rutile SnO2 (P42/mnm), Al on Sn's site next to a vacancy of O, charge +2, spin 1/2, about Cs symmetry, nucleus: Sn with 6 O at 2.04 to 2.10 Å, 4.91 Å from the atom with the most spin, mean of 2 alike / DD-PBE0 on HSE06 geometries (remark: the isotropic part lacks core polarization) / a_iso(¹¹⁹Sn): 10.9 MHz / axial component b of the tin-119 hyperfine tensor (A∥ = A_iso + 2b): -0.47 MHz
diamond cubic Si, C_i–Sn_Si pair, charge -1, spin 1/2, about Cs symmetry, nucleus: Sn with 4 Si at 2.55 to 2.63 Å, part of the defect, 3.24 Å from the atom with the most spin / r²SCAN on HSE06 geometries (remark: probably depends on the cell's size; the isotropic part lacks core polarization) / a_iso(¹¹⁹Sn): -538 MHz / axial component b of the tin-119 hyperfine tensor (A∥ = A_iso + 2b): 28.0 MHz